r2SCAN+rVV10 run on KSn2Cl5 in I4/mcm, #140 finished: centroid of the K-projected phonon DOS = 92 cm^-1, centroid of the Sn-projected phonon DOS = 82 cm^-1, centroid of the Cl-projected phonon DOS = 139 cm^-1
r2SCAN+U run on NiPdF6 in R-3 finished: centroid of the Ni-projected phonon DOS = 230 cm^-1, centroid of the Pd-projected phonon DOS = 279 cm^-1, centroid of the F-projected phonon DOS = 336 cm^-1